Calculated properties

Within SevenNet-0 (machine-learned potential), orthorhombic In6NP5 [C222] is found to have a formation energy of -0.09 eV per atom.
hexagonal InGaS2 [P63mc] was studied in PBE+D3(BJ) (remark: doubtful), where its static dielectric constant equals 9.5.
Within PBE, a sheet of Sb2SeTe2 (+3% uniaxial strain along a shortest lattice vector) is found to have a hole mass (harmonic mean over directions) of 0.401 m_e, an energy relative to the unstrained cell of 5.054 meV/atom and a uniaxial stress, positive in tension of 1.736 N/m.
Within PBE, Pb2CGe [P63mc] (+3.6% uniaxial strain along [1-100]) is found to have a lattice constant a of 4.206 Å, a lattice constant c of 14.08 Å, a density of 7.889 g/cm³, a mean distance to the nearest neighbour of 2.462 Å, a shortest distance from C to its first shell of neighbours of 2.342 Å and a longest distance from C to its first shell of neighbours of 2.516 Å.